Simulation summary

Q: What does r2SCAN+rVV10 + transition-state theory with a kT/h prefactor give for an O vacancy near the interface of a-SiO$_2$ on ML MoS$_2$ (3.2 Å into the amorphous SiO2 from interface 1, total charge 0, reaction: Si-Si + H2 → Si-H + H-Si) (remark: one path at one site in one model; may include a change elsewhere in the stack; not checked against measurements)?
A: The base-10 logarithm of the zero-point-corrected forward rate in s⁻¹ at 125 °C is -15.9, the base-10 logarithm of the zero-point-corrected forward rate in s⁻¹ at 400 °C is -3.9, the log10 k$_r$ (s⁻¹, ZPE-corrected, T = 125 °C) is -23.8 and the log10 k$_r$ (s⁻¹, ZPE-corrected, T = 400 °C) is -8.6.

Q: What does RPBE + transition-state theory with a kT/h prefactor give for an O vacancy near the interface of SiO2 on the polar faces of GaN (1.1 Å into the amorphous SiO2 from interface 2, the N face, (000-1), of GaN against SiO2, total charge 0, reaction: Si-Si + H2O → Si-OH + H-Si) (remark: one path at one site in one model; an end point may not be fully relaxed; not checked against measurements)?
A: The base-10 logarithm of the zero-point-corrected forward rate in s⁻¹ at 125 °C is -11.8 and the base-10 logarithm of the zero-point-corrected forward rate in s⁻¹ at 400 °C is -1.5.

Task: estimate the r2SCAN+rVV10 + transition-state theory with a kT/h prefactor result for an AsGaIn≡As• centre near the interface of Al$_2$O$_3$ on As-terminated In$_{0.5}$Ga$_{0.5}$As(001) (1.4 Å into the In0.5Ga0.5As from interface 2, the lower As-terminated (001) face of In0.5Ga0.5As against Al2O3, total charge 0, reaction: among the atoms of As-H + HF, a step that breaks As-H, As-H and Al-F and forms As-F and H-H) (remark: one path at one site in one model; a more direct path may be much lower; more than one step, with one saddle converged; not checked against measurements).
Answer: base-10 logarithm of the zero-point-corrected forward rate in s⁻¹ at 125 °C -13.6 and base-10 logarithm of the zero-point-corrected forward rate in s⁻¹ at 400 °C -2.5

Q: What does RPBE + transition-state theory with a kT/h prefactor give for a non-defective Si-O bond near the SiO$_2$-on-Si$_{0.5}$Ge$_{0.5}$(001) interface (Si$_{0.5}$Ge$_{0.5}$ strained to Si) (0.6 Å into the Si0.5Ge0.5 from interface 1, total charge 0, reaction: Si-O + HF → Si-F + H-O) (remark: one path at one site in one model; not checked against measurements)?
A: The base-10 logarithm of the zero-point-corrected forward rate in s⁻¹ at 125 °C is 1.7, the base-10 logarithm of the zero-point-corrected forward rate in s⁻¹ at 400 °C is 6.5, the log10 k$_r$ (s⁻¹, ZPE-corrected, T = 125 °C) is 9.6 and the log10 k$_r$ (s⁻¹, ZPE-corrected, T = 400 °C) is 11.2.

Task: estimate the HSE06 + transition-state theory with a kT/h prefactor result for a regular Si–O bond in the interfacial region of Si$_4$O$_5$N$_2$ on Si(001) (1.4 Å into the amorphous Si4O5N2 from interface 1, total charge 0, reaction: among the atoms of Si-O + H2, a step that breaks H-H and forms Si-H and O-H) (remark: one path at one site in one model; a more direct path may be much lower; not checked against measurements).
Answer: base-10 logarithm of the zero-point-corrected forward rate in s⁻¹ at 125 °C -23.1 and base-10 logarithm of the zero-point-corrected forward rate in s⁻¹ at 400 °C -8.2

Q: What does r2SCAN + transition-state theory with a kT/h prefactor give for an As dangling bond (backed by three Ga) near the interface of HfO2 on GaAs(110) (1.3 Å into the GaAs from interface 1, the upper (110) face of GaAs against HfO2, total charge +1, reaction: As-H + H on an anion → bare As + H2) (remark: one path at one site in one model; HSE06 and r2SCAN have different tops; not checked against measurements)?
A: The base-10 logarithm of the zero-point-corrected forward rate in s⁻¹ at 125 °C is -4.7 and the base-10 logarithm of the zero-point-corrected forward rate in s⁻¹ at 400 °C is 2.7.

Task: estimate the HSE06 + transition-state theory with a kT/h prefactor result for a regular bond between Si and O near the interface of nitrided SiO$_2$/Si(001) (0.9 Å into the amorphous SiO2 from interface 1, total charge 0, reaction: among the atoms of Si-O + HF, a step that breaks F-H and forms Si-F and O-H) (remark: one path at one site in one model; a more direct path may be much lower; not checked against measurements).
Answer: base-10 logarithm of the zero-point-corrected forward rate in s⁻¹ at 125 °C -8.6, base-10 logarithm of the zero-point-corrected forward rate in s⁻¹ at 400 °C 0.4, log10 k$_r$ (s⁻¹, ZPE-corrected, T = 125 °C) 5.5 and log10 k$_r$ (s⁻¹, ZPE-corrected, T = 400 °C) 8.7

Task: estimate the r2SCAN + transition-state theory with a kT/h prefactor result for C_2O≡Si• near the interface of SiO$_2$ on 3C-SiC(001) (0.7 Å into the 3C-SiC from interface 1, total charge 0, reaction: Si• + H2 → Si-H + H) (remark: one path at one site in one model; the same calculation in HSE06 missed its lab check).
Answer: base-10 logarithm of the zero-point-corrected forward rate in s⁻¹ at 125 °C 5.6 and base-10 logarithm of the zero-point-corrected forward rate in s⁻¹ at 400 °C 8.8

Task: estimate the HISS + transition-state theory with a kT/h prefactor result for a Si3≡Si• dangling bond near the HfSiO$_4$/Si(001) interface (0.5 Å into the Si from interface 2, the lower (001) face of Si against HfSiO4, total charge 0, reaction: Si-F + H2O → Si-OH + HF) (remark: one path at one site in one model; an end point may not be fully relaxed; not checked against measurements).
Answer: base-10 logarithm of the zero-point-corrected forward rate in s⁻¹ at 125 °C 5.3, base-10 logarithm of the zero-point-corrected forward rate in s⁻¹ at 400 °C 8.6, log10 k$_r$ (s⁻¹, ZPE-corrected, T = 125 °C) 4.4 and log10 k$_r$ (s⁻¹, ZPE-corrected, T = 400 °C) 8.1

Task: estimate the RPBE + transition-state theory with a kT/h prefactor result for a Ge•(Si₂Ge) dangling bond near the relaxed Si$_{0.75}$Ge$_{0.25}$(001)/SiO$_2$ boundary (0.9 Å into the Si0.75Ge0.25 from interface 1, total charge 0, reaction: Ge-H → bare Ge + H in a nearby bond) (remark: one path at one site in one model; the same calculation in HSE06 missed its lab check).
Answer: base-10 logarithm of the zero-point-corrected forward rate in s⁻¹ at 125 °C -10.8 and base-10 logarithm of the zero-point-corrected forward rate in s⁻¹ at 400 °C -0.9

Q: What does r2SCAN + transition-state theory with a kT/h prefactor give for a Ge dangling bond (backed by two Ge and one O) near the interface of Al2O3 on Ge(001) (0.3 Å into the Ge from interface 2, the lower (001) face of Ge against Al2O3, total charge 0, reaction: Ge-H → bare Ge + H on a nearby anion) (remark: one path at one site in one model; not checked against measurements)?
A: The base-10 logarithm of the zero-point-corrected forward rate in s⁻¹ at 125 °C is 8.0 and the base-10 logarithm of the zero-point-corrected forward rate in s⁻¹ at 400 °C is 10.3.

Task: estimate the HSE06 + transition-state theory with a kT/h prefactor result for a twofold-coordinated N with a dangling bond (bonded to two Si) near Si$_3$N$_4$/Al$_{0.25}$Ga$_{0.75}$N interfaces on polar Al$_{0.25}$Ga$_{0.75}$N faces (2.4 Å into the amorphous Si3N4 from interface 2, the N face, (000-1), of Al0.25Ga0.75N against Si3N4, total charge 0, reaction: N-H + H′2 → N-H′ + HH′) (remark: one path at one site in one model; an end point may not be fully relaxed; more than one step, with one saddle converged; not checked against measurements).
Answer: base-10 logarithm of the zero-point-corrected forward rate in s⁻¹ at 125 °C -1.1 and base-10 logarithm of the zero-point-corrected forward rate in s⁻¹ at 400 °C 4.9

Task: estimate the r2SCAN + transition-state theory with a kT/h prefactor result for a Ge dangling bond (backed by three Ge) near the interface of HfO2 on Ge(001) (0.7 Å into the Ge from interface 2, the lower (001) face of Ge against HfO2, total charge 0, reaction: Ge-H → bare Ge + H on a nearby anion) (remark: one path at one site in one model; not checked against measurements).
Answer: base-10 logarithm of the zero-point-corrected forward rate in s⁻¹ at 125 °C 5.4, base-10 logarithm of the zero-point-corrected forward rate in s⁻¹ at 400 °C 8.7, log10 k$_r$ (s⁻¹, ZPE-corrected, T = 125 °C) -1.7 and log10 k$_r$ (s⁻¹, ZPE-corrected, T = 400 °C) 4.5

Task: estimate the RPBE + transition-state theory with a kT/h prefactor result for V_O defect in the interface region of GeO$_2$ on Ge(001) (1.9 Å into the amorphous GeO2 from interface 1, total charge 0, reaction: Ge-Ge + HF → Ge-F + H-Ge) (remark: one path at one site in one model; an end point may not be fully relaxed; not checked against measurements).
Answer: base-10 logarithm of the zero-point-corrected forward rate in s⁻¹ at 125 °C -4.9 and base-10 logarithm of the zero-point-corrected forward rate in s⁻¹ at 400 °C 2.6

Task: estimate the r2SCAN + transition-state theory with a kT/h prefactor result for a regular Si-O bond in the near-interface region of SiO$_2$ on the polar surfaces of Al$_{0.25}$Ga$_{0.75}$N (1.6 Å into the amorphous SiO2 from interface 1, the metal face, (0001), of Al0.25Ga0.75N against SiO2, total charge 0, reaction: Si-O + H2O → Si-OH + H-O) (remark: one path at one site in one model; may include a change elsewhere in the stack; not checked against measurements).
Answer: base-10 logarithm of the zero-point-corrected forward rate in s⁻¹ at 125 °C -10.5, base-10 logarithm of the zero-point-corrected forward rate in s⁻¹ at 400 °C -0.7, log10 k$_r$ (s⁻¹, ZPE-corrected, T = 125 °C) -25.9 and log10 k$_r$ (s⁻¹, ZPE-corrected, T = 400 °C) -9.8

Q: What does RPBE + transition-state theory with a kT/h prefactor give for an O vacancy near the interface of amorphous HfO2 on amorphous In3GaZn2O8 (2.0 Å into the amorphous In3GaZn2O8 from interface 2, total charge 0, reaction: the O vacancy + H2 → 2 H on its cations) (remark: one path at one site in one model; only one step of a longer route, starting from an intermediate; not checked against measurements)?
A: The base-10 logarithm of the zero-point-corrected forward rate in s⁻¹ at 125 °C is 4.4, the base-10 logarithm of the zero-point-corrected forward rate in s⁻¹ at 400 °C is 8.1, the log10 k$_r$ (s⁻¹, ZPE-corrected, T = 125 °C) is 5.6 and the log10 k$_r$ (s⁻¹, ZPE-corrected, T = 400 °C) is 8.8.

Task: estimate the HISS + transition-state theory with a kT/h prefactor result for an N dangling bond (backed by three Ga) near the interface of Al2O3 on Al0.25Ga0.75N(0001) (1.0 Å into the Al0.25Ga0.75N from interface 2, the N face, (000-1), of Al0.25Ga0.75N against Al2O3, total charge 0, reaction: N-H → bare N + H on a nearby anion) (remark: one path at one site in one model; not checked against measurements).
Answer: base-10 logarithm of the zero-point-corrected forward rate in s⁻¹ at 125 °C -7.9 and base-10 logarithm of the zero-point-corrected forward rate in s⁻¹ at 400 °C 0.8

Q: What does r2SCAN + transition-state theory with a kT/h prefactor give for Si dangling bond with mixed Ge/O/Si backbonding near the interface of a HfO$_2$/SiO$_2$ stack on Si$_{0.5}$Ge$_{0.5}$(001) pseudomorphic to Si (0.4 Å into the Si0.5Ge0.5 from interface 4, the lower (001) face of Si0.5Ge0.5 against SiO2, total charge 0, reaction: Si-H + H′2 → Si-H′ + HH′) (remark: one path at one site in one model; the same calculation in HSE06 missed its lab check)?
A: The base-10 logarithm of the zero-point-corrected forward rate in s⁻¹ at 125 °C is -16.1 and the base-10 logarithm of the zero-point-corrected forward rate in s⁻¹ at 400 °C is -4.0.

Q: What does r2SCAN + transition-state theory with a kT/h prefactor give for a regular aluminum–oxygen bond near the interface of Al$_2$SiO$_5$ on GaN(0001) (1.4 Å into the amorphous Al2SiO5 from interface 1, the Ga face, (0001), of GaN against Al2SiO5, total charge 0, reaction: among the atoms of Al-O + HF, a step that breaks O-H, O-Al, O-Al, Al-F, Al-O and Al-F and forms O-H, Al-O, Al-F and Al-O) (remark: one path at one site in one model; a more direct path may be much lower; an end point may not be fully relaxed; more than one step, with one saddle converged; not checked against measurements)?
A: The base-10 logarithm of the zero-point-corrected forward rate in s⁻¹ at 125 °C is 1.7 and the base-10 logarithm of the zero-point-corrected forward rate in s⁻¹ at 400 °C is 6.5.

Task: estimate the RPBE + transition-state theory with a kT/h prefactor result for a Si3≡Si• dangling bond near the HfO$_2$/Si(001) interface (0.6 Å into the Si from interface 1, the upper (001) face of Si against HfO2, total charge 0, reaction: Si-H + NH3 → Si-NH2 + H2) (remark: one path at one site in one model; the bonds that change differ from those named; not checked against measurements).
Answer: base-10 logarithm of the zero-point-corrected forward rate in s⁻¹ at 125 °C 9.2, base-10 logarithm of the zero-point-corrected forward rate in s⁻¹ at 400 °C 11.0, log10 k$_r$ (s⁻¹, ZPE-corrected, T = 125 °C) 5.7 and log10 k$_r$ (s⁻¹, ZPE-corrected, T = 400 °C) 8.9

Task: estimate the RPBE + transition-state theory with a kT/h prefactor result for an As• site back-bonded to two Ga and one As, near the interface of Al$_2$O$_3$ grown on As-terminated GaAs(001) (1.6 Å into the GaAs from interface 2, the lower As-terminated (001) face of GaAs against Al2O3, total charge 0, reaction: As-H → H in one of that atom's back bonds) (remark: one path at one site in one model; the bonds that change differ from those named; the reactants have a lower arrangement; not checked against measurements).
Answer: base-10 logarithm of the zero-point-corrected forward rate in s⁻¹ at 125 °C 9.3 and base-10 logarithm of the zero-point-corrected forward rate in s⁻¹ at 400 °C 11.0

Task: estimate the HSE06+D3(BJ) + transition-state theory with a kT/h prefactor result for an S vacancy near the interface of a-Al$_2$O$_3$ on ML MoS$_2$ (1.5 Å into the monolayer MoS2 from interface 1, total charge +2, reaction: H in the S vacancy + H on a nearby anion → the vacancy + H2) (remark: one path at one site in one model; a lower spin state wasn't relaxed; not checked against measurements).
Answer: base-10 logarithm of the zero-point-corrected forward rate in s⁻¹ at 125 °C 5.2 and base-10 logarithm of the zero-point-corrected forward rate in s⁻¹ at 400 °C 8.6

Q: What does HSE06+D3(BJ) + transition-state theory with a kT/h prefactor give for a non-bridging O bonded to one Hf near the a-HfO$_2$/1L WS$_2$ interface (1.4 Å into the amorphous HfO2 from interface 1, total charge 0, reaction: O-H → bare O + H on a nearby anion) (remark: one path at one site in one model; not checked against measurements)?
A: The base-10 logarithm of the zero-point-corrected forward rate in s⁻¹ at 125 °C is 3.9 and the base-10 logarithm of the zero-point-corrected forward rate in s⁻¹ at 400 °C is 7.8.

Q: What does r2SCAN+rVV10 + transition-state theory with a kT/h prefactor give for an O vacancy near the interface of a-HfO$_2$ on ML MoS$_2$ (2.1 Å into the amorphous HfO2 from interface 1, total charge +1, reaction: H in the O vacancy → the vacancy + H on a nearby anion) (remark: one path at one site in one model; may include a change elsewhere in the stack; not checked against measurements)?
A: The base-10 logarithm of the zero-point-corrected forward rate in s⁻¹ at 125 °C is -17.5 and the base-10 logarithm of the zero-point-corrected forward rate in s⁻¹ at 400 °C is -4.9.

Q: What does HSE06 + transition-state theory with a kT/h prefactor give for a near-interface V_O at the 4H-SiC(0001)/Al$_2$O$_3$ interface (5.4 Å into the amorphous Al2O3 from interface 1, the Si face, (0001), of 4H-SiC against Al2O3, total charge +1, reaction: H in the O vacancy → the vacancy + H on a nearby anion) (remark: one path at one site in one model; not checked against measurements)?
A: The base-10 logarithm of the zero-point-corrected forward rate in s⁻¹ at 125 °C is -15.0 and the base-10 logarithm of the zero-point-corrected forward rate in s⁻¹ at 400 °C is -3.4.

Q: What does HSE06 + transition-state theory with a kT/h prefactor give for a Ge dangling bond (backed by two Si and one Ge) near the interface of SiO2 on relaxed Si0.25Ge0.75(001) (0.9 Å into the Si0.25Ge0.75 from interface 1, total charge 0, reaction: Ge• + HF → Ge-F + H) (remark: one path at one site in one model; the released atom ends up bonded, not free; an end point may not be fully relaxed; not checked against measurements)?
A: The base-10 logarithm of the zero-point-corrected forward rate in s⁻¹ at 125 °C is -1.3 and the base-10 logarithm of the zero-point-corrected forward rate in s⁻¹ at 400 °C is 4.7.